| Formula | Space group | Case | Method | V/N [Å3/atom] |
|---|---|---|---|---|
| MoTaSi2 | #166 | - | r2SCAN meta-GGA | 16.2 |
| HfTa3C4 | #12 | under biaxial strain of -2% in the (100) plane | PET-OMat-S (machine-learned potential) | 11.2 |
| Ga2TaNbN4 | #156 | P3m1 ordering, 10% unlike pairs | MACE-MPA-0 (machine-learned potential) | 10.4 |
| AlB2Sb3 | #164 | - | r²SCAN+D3(BJ) | 20.9 |
| MoNbS4 | P-6m2 | - | rVV10 | 19.3 |
| Ag2PbAsI | #156 | under biaxial strain of +0.75% in the (0001) plane | PBE+D3 | 28.1 |
| CdZn4S4Te | R3m | - | PBE+D3 | 22.3 |
| NiSO3F | #14 | - | PBE+U | 12.9 |